hydroxylated wurtzite ZnO(0001), with 5.6 bridging OH per nm², C atom (in C10H14InO4; bonded to O and 2 C; one of 4 alike) of the adsorbed product of the step O-H* + In(acac)3 → O-In(acac)2* + Hacac, coverage 0.92 per nm² by HSE06 ΔSCF on r2SCAN+rVV10 geometries (remark: not checked against measurements; the slab has an unscreened polarization field; the product may have lower forms; less sure, as electrons probably drifted into a level that the hole pulls down) => core-level C 1s binding-energy shift (relative to C bonded to O and 2 C in gaseous In(acac)3) -1.59 eV
bare Pd(111) surface, C atom (bonded to H and 2 C, and to Pd of the surface; one of 5 alike) of intact adsorbed aniline, adsorbed at a surface density of 0.95 × 10¹⁴ per cm² by RPBE ΔSCF on r2SCAN+rVV10 geometries (remark: not checked against measurements) => core-level C 1s binding-energy shift (relative to C bonded to H and 2 C in gaseous aniline, a mean over 5 such atoms, after adding the adsorbate-free surface's work function) -0.43 eV
hydroxylated hexagonal La2O3(0001) (10.0 OH/nm²), C atom (in C12H29N3Ta; bonded to N and 3 C) of the adsorbed product of the step O-H* + Ta(NtBu)(NEt2)3 → O-Ta(NtBu)(NEt2)2* + HNEt2, adsorbed at a surface density of 0.83 × 10¹⁴ per cm² by r2SCAN ΔSCF on r2SCAN+rVV10 geometries (remark: not checked against measurements; one of several forms of this termination; the surface is metastable, as it has a lower form; the product may have lower forms; a little less sure, as it converged slowly) => core-level C 1s binding-energy shift (relative to C bonded to N and 3 C in gaseous Ta(NtBu)(NEt2)3) -1.41 eV, final-state (screening) part of the C 1s shift (relative to C bonded to N and 3 C in gaseous Ta(NtBu)(NEt2)3) -0.79 eV
bare Mo(110) surface, C atom (bonded to 2 H, N and C; one of 2 alike) of intact adsorbed HNEt2, adsorbed at a surface density of 0.89 × 10¹⁴ per cm² by RPBE ΔSCF on r2SCAN+rVV10 geometries (remark: not checked against measurements) => core-level C 1s binding-energy shift (relative to C bonded to 2 H, N and C in gaseous HNEt2, after adding the adsorbate-free surface's work function) -0.73 eV
4H-SiC, germanium-germanium pair (Ge_Si–Ge_Si), 4H polytype, charge 0, on the Si site with 4 C at 1.89 to 1.90 Å, atom: C with 2 Si at 1.86 to 1.87 Å and 2 Ge at 1.94 to 1.95 Å, 1.9 Å from the defect by PBEsol ΔSCF on r2SCAN geometries (remark: such values missed their lab check) => core-level C 1s binding-energy shift (relative to the same site in the perfect crystal) 0.09 eV, core-level C 1s binding-energy shift (relative to the mean over C's sites in the perfect crystal) 0.12 eV
β-Si3N4 (0001) with surface densities of 6.0 nm⁻² for NH2 and 6.0 nm⁻² for NH, C atom (in a molecule with no bond to the surface; bonded to 3 H and C; one of 6 alike) of intact adsorbed SiH2(NHtBu)2, adsorbed at a surface density of 0.67 × 10¹⁴ per cm² by PBEsol ΔSCF on r2SCAN+rVV10 geometries (remark: not checked against measurements) => core-level C 1s binding-energy shift (relative to C bonded to 3 H and C in gaseous SiH2(NHtBu)2) -1.21 eV
AlN(0001) with 3/4 ML of F (1 ML = one per top-layer Al atom), C atom (bonded to H and 2 C; one of 3 alike) of intact adsorbed pyridine, adsorbed at a surface density of 1.00 × 10¹⁴ per cm² by PBEsol ΔSCF on r2SCAN+rVV10 geometries (remark: not checked against measurements; the slab has an unscreened polarization field; a bond of the surface opens) => core-level C 1s binding-energy shift (relative to C bonded to H and 2 C in gaseous pyridine, a mean over 3 such atoms) -0.06 eV
TMS-functionalized α-cristobalite SiO2(101) with 2.4 O-TMS and 2.4 OH per nm², C atom (in a molecule with no bond to the surface; bonded to H and 2 N; C-N 1.32 to 1.35 Å) of intact adsorbed 1,2,4-triazole, adsorbed at a surface density of 0.61 × 10¹⁴ per cm² by PBEsol ΔSCF on r2SCAN+rVV10 geometries (remark: not checked against measurements; one of several forms of this termination) => core-level C 1s binding-energy shift (relative to C bonded to H and 2 N in gaseous triazole, 1.32 and 1.36 Å from its heavy neighbours) -0.95 eV
clean TiN(100) surface, C atom (bonded to 3 H and C; 4.3 Å above the adsorbate-free surface's top heavy atom) of intact adsorbed tBuCOOH, adsorbed at a surface density of 0.86 × 10¹⁴ per cm² by RPBE ΔSCF on r2SCAN+rVV10 geometries (remark: not checked against measurements; at best metastable, as a reacted form is lower; the hole is probably overscreened in this small cell; a charge-transfer final state, so the main line may lie higher) => core-level C 1s binding-energy shift (relative to C bonded to 3 H and C in gaseous tBuCOOH, a mean over 3 such atoms, after adding the adsorbate-free surface's work function) -1.97 eV
bare W(110) surface, C atom (bonded to 3 F and C) of intact adsorbed CF3COOH, adsorbed at a surface density of 0.88 × 10¹⁴ per cm² by r2SCAN ΔSCF on r2SCAN+rVV10 geometries (remark: not checked against measurements) => core-level C 1s binding-energy shift (relative to C bonded to 3 F and C in gaseous CF3COOH, after adding the adsorbate-free surface's work function) -2.51 eV, initial-state part of the C 1s shift (relative to C bonded to 3 F and C in gaseous CF3COOH, after adding the adsorbate-free surface's work function) -0.17 eV, final-state (screening) part of the C 1s shift (relative to C bonded to 3 F and C in gaseous CF3COOH, after adding the adsorbate-free surface's work function) -2.34 eV
Si(100)-(2×1) with one OH and one H coadsorbed on each dimer in a non-alternating arrangement along the row, C atom (in a molecule with no bond to the surface; bonded to 2 N) of intact adsorbed 1,3-dimethylimidazol-2-ylidene, adsorbed at a surface density of 0.85 × 10¹⁴ per cm² by HSE06 ΔSCF on r2SCAN+rVV10 geometries (remark: not checked against measurements; the surface is metastable, as it has a lower form; at best metastable, as a reacted form is lower; less sure, as electrons probably drifted into a level that the hole pulls down) => core-level C 1s binding-energy shift (relative to C bonded to 2 N in gaseous IMe) 0.35 eV
C in Fd-3m, beryllium-aluminum pair (Be_C–Al_C), charge -1, atom: C with 3 C at 1.51 to 1.52 Å and 1 Al at 1.86 Å, 1.9 Å from the defect by r2SCAN ΔSCF (remark: such values missed their lab check; one k-point can split like atoms by about 0.3 eV) => core-level C 1s binding-energy shift (relative to the perfect crystal) -3.12 eV, initial-state part of the C 1s shift (relative to the perfect crystal) -3.20 eV, final-state (screening) part of the C 1s shift (relative to the perfect crystal) 0.08 eV
surface-hydroxylated m-ZrO2(-111) (4.5 OH_br/nm²), C atom (in C4H11N2Zr; bonded to 3 H and N; one of 3 alike) of the adsorbed product of the step O-Zr(NMe2)3* → O-Zr(NMe2)(NMeCH2)* + HNMe2 (earlier: Zr(NMe2)4 binds at O-H and loses NMe2 as HNMe2), adsorbed at a surface density of 0.75 × 10¹⁴ per cm² by PBEsol ΔSCF on r2SCAN+rVV10 geometries (remark: not checked against measurements; the product may have lower forms) => core-level C 1s binding-energy shift (relative to C bonded to 3 H and N in gaseous Zr(NMe2)4, a mean over 8 such atoms) -0.82 eV
SiO2 on the polar faces of 4H-SiC, C atom (bonded to 4 Si at 1.85 to 2.14 Å; 3.0 Å from the defect's centre; 3.9 Å into the 4H-SiC from the interface at the Si face (0001) of 4H-SiC) at a C vacancy (charge -2; 6.4 Å into the 4H-SiC from the interface at the Si face (0001) of 4H-SiC) in a stack by r2SCAN ΔSCF on HSE06 geometries (remark: atoms' shifts narrowly missed their lab check; one small model of the interface) => core-level C 1s binding-energy shift (relative to the same atom without the defect) -1.37 eV
heterostructure of Al2O3 on 4H-SiC with (0001) substrate orientation, C atom (bonded to 1 F at 1.48 Å and 3 Si at 1.88 to 1.90 Å; bonded to the added F; 1.1 Å into the 4H-SiC from the interface at the C face (000-1) of 4H-SiC) at a C dangling bond (backed by three Si) with added F (charge 0; 0.4 Å into the 4H-SiC from the interface at the C face (000-1) of 4H-SiC) in a stack by PBEsol ΔSCF on HSE06 geometries (remark: atoms' shifts narrowly missed their lab check; one small model of the interface; includes a wider rearrangement of the stack) => core-level C 1s binding-energy shift (relative to the same atom without the defect) 2.12 eV, initial-state part of the C 1s shift (relative to the same atom without the defect) 2.14 eV, final-state (screening) part of the C 1s shift (relative to the same atom without the defect) -0.02 eV
bare anatase TiO2(101), C atom (bonded to 2 O and C) of intact adsorbed EtCOOH, coverage 0.86 per nm² by HSE06 ΔSCF on r2SCAN+rVV10 geometries (remark: not checked against measurements; less sure, as electrons probably drifted into a level that the hole pulls down) => core-level C 1s binding-energy shift (relative to C bonded to 2 O and C in gaseous EtCOOH) -0.09 eV
Ru(0001), with a quarter layer of O in hcp hollows (2×2), C atom (bonded to 2 H and 2 C; one of 2 alike) of intact adsorbed BuSH, coverage 0.99 per nm² by r2SCAN ΔSCF on r2SCAN+rVV10 geometries (remark: not checked against measurements; the hole is probably overscreened in this small cell) => core-level C 1s binding-energy shift (relative to C bonded to 2 H and 2 C in gaseous BuSH, the lower in binding energy of 2 such, after adding the adsorbate-free surface's work function) -0.69 eV, initial-state part of the C 1s shift (relative to C bonded to 2 H and 2 C in gaseous BuSH, the lower in binding energy of 2 such, after adding the adsorbate-free surface's work function) 0.94 eV, final-state (screening) part of the C 1s shift (relative to C bonded to 2 H and 2 C in gaseous BuSH, the lower in binding energy of 2 such, after adding the adsorbate-free surface's work function) -1.63 eV
bare Ir(111) surface, C atom (bonded to 3 H and N) of intact adsorbed HNEtMe, adsorbed at a surface density of 0.98 × 10¹⁴ per cm² by PBEsol ΔSCF on r2SCAN+rVV10 geometries (remark: not checked against measurements) => core-level C 1s binding-energy shift (relative to C bonded to 3 H and N in gaseous HNEtMe, after adding the adsorbate-free surface's work function) -0.38 eV
bare Pt(111), C atom (in C9H15Pt; bonded to 3 H and Pt; 5.8 Å above the adsorbate-free surface's top heavy atom; one of 2 alike) of the adsorbed product of the step Pt(MeCp)Me3 → C9H15Pt* + H* (Pt(MeCp)Me3 dissociates at a C-H bond of the ring's methyl), coverage 0.94 per nm² by r2SCAN ΔSCF on r2SCAN+rVV10 geometries (remark: not checked against measurements; the program warned about the relaxation's electronic state; the product may have lower forms; a charge-transfer final state, so the main line may lie higher) => core-level C 1s binding-energy shift (relative to C bonded to 3 H and Pt in gaseous Pt(MeCp)Me3, after adding the adsorbate-free surface's work function) 0.41 eV, final-state (screening) part of the C 1s shift (relative to C bonded to 3 H and Pt in gaseous Pt(MeCp)Me3, after adding the adsorbate-free surface's work function) -2.20 eV
bare Ge(100), with buckled dimers (p(2×2)), C atom (in C2H6N; bonded to 3 H and N; one of 2 alike) of the adsorbed product of the step Ti(NMe2)4 → Ti(NMe2)3* + NMe2*, coverage 0.78 per nm² by HSE06 ΔSCF on r2SCAN+rVV10 geometries (remark: not checked against measurements; the product may have lower forms) => core-level C 1s binding-energy shift (relative to C bonded to 3 H and N in gaseous Ti(NMe2)4, a mean over 8 such atoms) -0.90 eV
amorphous HfO2 with 6.7 F atoms/nm², C atom (bonded to 3 F and C; one of 2 alike) of intact adsorbed hexafluoroacetylacetone (enol), adsorbed at a surface density of 0.84 × 10¹⁴ per cm² by r2SCAN ΔSCF on r2SCAN+rVV10 geometries (remark: not checked against measurements; one small patch, and a learned potential made the glass; the surface is metastable, as it has a lower form; a bond of the surface opens) => core-level C 1s binding-energy shift (relative to C bonded to 3 F and C in gaseous Hhfac, a mean over 2 such atoms) -1.37 eV, initial-state part of the C 1s shift (relative to C bonded to 3 F and C in gaseous Hhfac, a mean over 2 such atoms) -0.08 eV, final-state (screening) part of the C 1s shift (relative to C bonded to 3 F and C in gaseous Hhfac, a mean over 2 such atoms) -1.29 eV
hydroxylated bixbyite In2O3(111) surface with 3.4 bridging OH groups per nm², C atom (in C6H18N3Ti; bonded to 3 H and N; one of 6 alike) of the adsorbed product of the step O-H* + Ti(NMe2)4 → O-Ti(NMe2)3* + HNMe2, adsorbed at a surface density of 0.56 × 10¹⁴ per cm² by r2SCAN ΔSCF on r2SCAN+rVV10 geometries (remark: not checked against measurements; the product may have lower forms) => core-level C 1s binding-energy shift (relative to C bonded to 3 H and N in gaseous Ti(NMe2)4, a mean over 8 such atoms) -1.03 eV, initial-state part of the C 1s shift (relative to C bonded to 3 H and N in gaseous Ti(NMe2)4, a mean over 8 such atoms) 0.06 eV, final-state (screening) part of the C 1s shift (relative to C bonded to 3 H and N in gaseous Ti(NMe2)4, a mean over 8 such atoms) -1.09 eV
clean InP(110) surface, C atom (in CH3; bonded to 3 H, and to In of the surface) of the adsorbed product of the step AlMe3 → AlMe2* + Me*, adsorbed at a surface density of 0.68 × 10¹⁴ per cm² by PBEsol ΔSCF on r2SCAN+rVV10 geometries (remark: not checked against measurements; the product may have lower forms) => core-level C 1s binding-energy shift (relative to C bonded to 3 H and Al in gaseous AlMe3) -1.59 eV
bare Cu2O(111), C atom (bonded to O and 2 C) of intact adsorbed hexafluoroacetylacetone (enol), coverage 0.81 per nm² by HSE06 ΔSCF on r2SCAN+rVV10 geometries (remark: not checked against measurements; another termination may be more stable; the surface is metastable, as it has a lower form; includes a rearrangement of the slab; at best metastable, as a reacted form is lower; less sure, as electrons probably drifted into a level that the hole pulls down) => core-level C 1s binding-energy shift (relative to C bonded to O and 2 C in gaseous Hhfac, 1.31, 1.36 and 1.52 Å from its heavy neighbours) -2.49 eV
zinc-blende ZnS(110) at one H2S per top Zn, of which 1/3 have split into SH and H, C atom (in C2H6In; bonded to 3 H and In; one of 2 alike) of the adsorbed product of the step S-H* + InMe3 → S-InMe2* + CH4, adsorbed at a surface density of 0.82 × 10¹⁴ per cm² by r2SCAN ΔSCF on r2SCAN+rVV10 geometries (remark: not checked against measurements; the surface is metastable, as it has a lower form; the product may have lower forms) => core-level C 1s binding-energy shift (relative to C bonded to 3 H and In in gaseous InMe3) -0.84 eV, initial-state part of the C 1s shift (relative to C bonded to 3 H and In in gaseous InMe3) 0.34 eV, final-state (screening) part of the C 1s shift (relative to C bonded to 3 H and In in gaseous InMe3) -1.18 eV
hydroxylated α-Al2O3(0001), with 15.3 bridging OH per nm², C atom (in a molecule with no bond to the surface; bonded to H and 2 C) of intact adsorbed 2,2,6,6-tetramethyl-3,5-heptanedione (enol), coverage 0.73 per nm² by r2SCAN ΔSCF on r2SCAN+rVV10 geometries (remark: not checked against measurements) => core-level C 1s binding-energy shift (relative to C bonded to H and 2 C in gaseous Hthd) -0.33 eV, initial-state part of the C 1s shift (relative to C bonded to H and 2 C in gaseous Hthd) 0.38 eV, final-state (screening) part of the C 1s shift (relative to C bonded to H and 2 C in gaseous Hthd) -0.71 eV
buckled-dimer Si0.5Ge0.5(100)p(2×2) surface without adsorbates, C atom (in CH3; bonded to 3 H, and to Si of the surface) of reacted InMe3 (split into CH3In (on Ge and Si), CH3 (on Ge) and CH3 (on Si)), adsorbed at a surface density of 0.82 × 10¹⁴ per cm² by r2SCAN ΔSCF on r2SCAN+rVV10 geometries (remark: not checked against measurements; one random arrangement of the alloy; other products may be lower) => core-level C 1s binding-energy shift (relative to C bonded to 3 H and In in gaseous InMe3) -0.46 eV, initial-state part of the C 1s shift (relative to C bonded to 3 H and In in gaseous InMe3) 1.10 eV, final-state (screening) part of the C 1s shift (relative to C bonded to 3 H and In in gaseous InMe3) -1.56 eV
clean CoSi2(111) with the surface stacking sequence Si/Co/Si, C atom (bonded to H and 2 C, and to Si of the surface; one of 2 alike) of intact adsorbed CpH, adsorbed at a surface density of 0.91 × 10¹⁴ per cm² by r2SCAN ΔSCF on r2SCAN+rVV10 geometries (remark: not checked against measurements) => core-level C 1s binding-energy shift (relative to C bonded to H and 2 C in gaseous CpH, C-C 1.35 to 1.49 Å, after adding the adsorbate-free surface's work function) -0.98 eV, initial-state part of the C 1s shift (relative to C bonded to H and 2 C in gaseous CpH, C-C 1.35 to 1.49 Å, after adding the adsorbate-free surface's work function) 1.63 eV, final-state (screening) part of the C 1s shift (relative to C bonded to H and 2 C in gaseous CpH, C-C 1.35 to 1.49 Å, after adding the adsorbate-free surface's work function) -2.61 eV
distorted cubic TaN(100) without adsorbates, C atom (bonded to 3 H and N; one of 10 alike) of intact adsorbed Ta(NMe2)5, adsorbed at a surface density of 0.65 × 10¹⁴ per cm² by PBEsol ΔSCF on r2SCAN+rVV10 geometries (remark: not checked against measurements; the thin slab distorts; the surface is metastable, as it has a lower form; partly dissociated, with a bond stretched by over 18%; the slab is probably too thin, so it may be 0.4 eV off) => core-level C 1s binding-energy shift (relative to C bonded to 3 H and N in gaseous Ta(NMe2)5, after adding the adsorbate-free surface's work function) -1.25 eV
clean (010)-oriented NiSi surface (Pnma convention, b shorter than a and c), C atom (bonded to H and 2 C, and to Ni of the surface) of intact adsorbed CpH, adsorbed at a surface density of 0.89 × 10¹⁴ per cm² by PBEsol ΔSCF on r2SCAN+rVV10 geometries (remark: not checked against measurements; the thin slab distorts; the surface is metastable, as it has a lower form) => core-level C 1s binding-energy shift (relative to C bonded to H and 2 C in gaseous CpH, 1.35 and 1.46 Å from its heavy neighbours, after adding the adsorbate-free surface's work function) -1.32 eV
zinc-blende GaAs in F-43m, tellurium-carbon pair (Te_As–C_As), charge 0, atom: C with 4 Ga at 2.02 to 2.05 Å, part of the defect by PBEsol ΔSCF on r2SCAN geometries (remark: such values missed their lab check; one k-point can split like atoms by about 0.3 eV) => core-level C 1s binding-energy shift (relative to C on As's site at charge -1) 0.26 eV
bare amorphous InGaZnO4, C atom (in C2H6N; bonded to 3 H and N; C-N 1.45 Å; one of 2 alike) of the adsorbed product of the step Hf(NMe2)3* → Hf(NMe2)2* + NMe2* (earlier: Hf(NMe2)4 dissociates at its bond to NMe2), coverage 0.86 per nm² by r2SCAN ΔSCF on r2SCAN+rVV10 geometries (remark: not checked against measurements; one small patch, and a learned potential made the glass; the product may have lower forms) => core-level C 1s binding-energy shift (relative to C bonded to 3 H and N in gaseous Hf(NMe2)4, a mean over 8 such atoms) 0.03 eV, initial-state part of the C 1s shift (relative to C bonded to 3 H and N in gaseous Hf(NMe2)4, a mean over 8 such atoms) 0.93 eV, final-state (screening) part of the C 1s shift (relative to C bonded to 3 H and N in gaseous Hf(NMe2)4, a mean over 8 such atoms) -0.90 eV